DFT results

compound	symmetry	case	method	remark	net spin magnetic moment per cell [μ_B]	maximum local spin moment [μ_B]
Bi1 Na1 O6 Ti2	C2/m, monoclinic	F at the O position (3-fold site), 1 in 18	PBE+U	-	1	0.567
gamma′-NbCo3	-	neutral Co-on-Nb antisite, 32-atom cell	PW91	-	5.552	1.772
Ge1 N4 Si2	Pm, monoclinic	neutral missing N atom (site 5 of 8), 28-atom cell	MS2	doubtful: the moment doesn't fit the electron count, so bands are partly filled on this k-mesh	0.500	0.061
HfSeS	P3m1	Ga substituting for Hf (site 1 of 2), 1 in 8	r2SCAN+D3(BJ)	doubtful	0.328	0.065